LaO<sub>2</sub> [Fm-3m]
functional: rSCAN
density of states within about 0.2 eV of the Fermi level: 1.886 states/eV per atom
mean Fermi velocity: 1.635 10⁵ m/s

rock-salt gallium(II) telluride [Fm-3m]
functional: optB88-vdW
density of states within about 0.2 eV of the Fermi level: 0.442 states/eV per atom
mean Fermi velocity: 10.43 10⁵ m/s

3R-TaSe2 [R3m], at 6 GPa
functional: SCAN
density of states within about 0.2 eV of the Fermi level: 0.734 states/eV per atom
mean Fermi velocity: 3.066 10⁵ m/s

PTeSe3 [P21/m], at 6 GPa
functional: DFT (PBEsol)
remark: doubtful
density of states within about 0.2 eV of the Fermi level: 0.451 states/eV per atom

Ta2Se3 [P21/m], +1.5% uniaxial strain along [100]
functional: AM05
density of states within about 0.2 eV of the Fermi level: 0.423 states/eV per atom

Al<sub>2</sub>Au<sub>2</sub>C<sub>3</sub> [R3m]
functional: WC
density of states within about 0.2 eV of the Fermi level: 0.453 states/eV per atom

AsCoSc<sub>2</sub> [Amm2]
functional: DFT (PBEsol)
density of states within about 0.2 eV of the Fermi level: 0.721 states/eV per atom
mean Fermi velocity: 2.076 10⁵ m/s
shear modulus (Hill average): 56.50 GPa
Young's modulus (Hill average): 145.2 GPa
Poisson's ratio (Hill average): 0.284
longitudinal speed of sound in a polycrystal: 5.832 km/s

MoPd<sub>2</sub> [Immm]
functional: r2SCAN-L
density of states within about 0.2 eV of the Fermi level: 0.707 states/eV per atom
mean Fermi velocity: 4.499 10⁵ m/s

Hf<sub>5</sub>W<sub>4</sub> [I4/mmm]
functional: DFT (PBEsol)
density of states within about 0.2 eV of the Fermi level: 1.143 states/eV per atom

tetragonal Y4LuP5 [#87], (001) biaxial strain, ε = +1%
functional: hybrid DFT (HSE06)
density of states within about 0.2 eV of the Fermi level: 0.044 states/eV per atom

Cu<sub>4</sub>FeNi<sub>4</sub> [I4/mmm]
functional: DFT (r2SCAN)
density of states within about 0.2 eV of the Fermi level: 0.647 states/eV per atom
spin polarisation near the Fermi level: -51.91 %
largest spin moment on one atom: 3.175 μB

Ta (tantalum metal) [Fd-3m]
functional: DFT (PBEsol)
density of states within about 0.2 eV of the Fermi level: 1.063 states/eV per atom
shear modulus (Hill average): 65.93 GPa
Young's modulus (Hill average): 179.0 GPa
elastic constant C11: 300.2 GPa
elastic constant C12: 163.4 GPa
elastic constant C44: 64.34 GPa
lab value: Ta (Im-3m): shear modulus 70 GPa, Young's modulus 186 GPa (wire)

MnO<sub>6</sub>ReSr<sub>2</sub> [Fm-3m]
functional: DFT (PBEsol)
remark: doubtful
density of states within about 0.2 eV of the Fermi level: 0.360 states/eV per atom
spin polarisation near the Fermi level: -13.27 %
largest spin moment on one atom: 2.941 μB

GaMoRh<sub>6</sub> [P4/mmm], +2.4% uniaxial strain along [100]
functional: DFT (PBEsol)
density of states within about 0.2 eV of the Fermi level: 0.695 states/eV per atom
energy relative to the unstrained cell: 8.913 meV/atom
uniaxial stress, positive in tension: 8.314 GPa

RuSb [Pnma]
functional: hybrid DFT (HSE06)
density of states within about 0.2 eV of the Fermi level: 0.604 states/eV per atom

CdSSeSn [Pmm2], at 4 GPa
functional: optB86b-vdW
density of states within about 0.2 eV of the Fermi level: 0.274 states/eV per atom

Cu<sub>2</sub>Ga<sub>4</sub>VZr [P4mm], -1.5% uniaxial strain along [100]
functional: DFT (PBEsol)
density of states within about 0.2 eV of the Fermi level: 0.537 states/eV per atom
energy relative to the unstrained cell: 1.514 meV/atom
uniaxial stress, positive in tension: -2.229 GPa

AgK<sub>2</sub> [P6/mmm]
functional: SCAN+rVV10
density of states within about 0.2 eV of the Fermi level: 0.386 states/eV per atom
mean Fermi velocity: 6.678 10⁵ m/s

Co6PtNi [C2/m], +2.4% uniaxial strain along [100]
functional: HISS
density of states within about 0.2 eV of the Fermi level: 0.208 states/eV per atom
spin polarisation near the Fermi level: -11.05 %
largest spin moment on one atom: 2.313 μB

A15 PtV<sub>3</sub>, at 6 GPa
functional: hybrid DFT (HSE06)
density of states within about 0.2 eV of the Fermi level: 0.886 states/eV per atom

hcp Al [P63/mmc], +1.6% uniaxial strain along [0001], other dimensions held
functional: DFT (PBEsol)
density of states within about 0.2 eV of the Fermi level: 0.429 states/eV per atom
mean Fermi velocity: 14.69 10⁵ m/s

Fe<sub>3</sub>Ni<sub>7</sub> [C2/m], +4.5% biaxial strain in the (001) plane
functional: DFT (r2SCAN)
density of states within about 0.2 eV of the Fermi level: 0.574 states/eV per atom
spin polarisation near the Fermi level: -52.78 %
largest spin moment on one atom: 3.256 μB
energy relative to the unstrained cell: 44.07 meV/atom
mean in-plane stress, positive in tension: 13.33 GPa

HfTa2Ge2 [P4/mbm], +2% uniaxial strain along [110]
functional: DFT (PBEsol)
density of states within about 0.2 eV of the Fermi level: 0.291 states/eV per atom
energy relative to the unstrained cell: 5.054 meV/atom
uniaxial stress, positive in tension: 4.610 GPa

GeInP [R3m]
functional: TPSS
density of states within about 0.2 eV of the Fermi level: 0.304 states/eV per atom
mean Fermi velocity: 7.931 10⁵ m/s